GGA-PBEsol gives monoclinic Ga4PSb3 (space group Cm) an average volume per atom of 26.2 Å³ per atom.
GGA-PBEsol predicts that a (100) slab of monoclinic Cu2NiCo3 (space group C2/m) (8.3 Å thin film) (remark: doubtful: it includes the strain energy of another functional's geometry) has a surface energy per unit area of 2.13 J/m2.
GGA-PBEsol predicts that a Si dopant on a Sb site (Si_Sb) (site 2 of 2) in rhombohedral BiPtSb (space group R3) (site fraction 1/8) has a density of states within about 0.4 eV of the Fermi energy of 0.314 states/eV per atom.
GGA-PBEsol predicts that a (010) slab of rhombohedral Al2Ga2ZnPt (space group R3m) (8.4 Å thin film) has a computed energy band gap of 0.00 eV.
PET-OMat-S (machine-learned potential) gives a neutral Mn-site vacancy (V_Mn) (next to 3 Se and 3 Te) in trigonal Mn3SeTe2 (space group P-3m1) (24-atom cell, μi = μi(pure element)) a defect formation energy of -0.58 eV.
DFT-LDA predicts that a neutral Ga-site vacancy (V_Ga) (next to 2 As and 2 P) in orthorhombic Al2Ga3P4As (space group Imm2) (30-atom supercell) (remark: doubtful) has a M_tot per cell of 0.371 μB and a maximum spin magnetic moment on a single atom of 0.037 μB.
PW91 gives a neutral Li-site vacancy (V_Li) in antifluorite Li2O (48-atom supercell) (remark: doubtful) a M_tot per cell of 0.347 μB and a maximum spin magnetic moment on a single atom of 0.037 μB.
GGA-PBE gives the (100) surface of Ni3Sn (space group Pmmn) (6.4 Å film) an electron work function of 4.73 eV.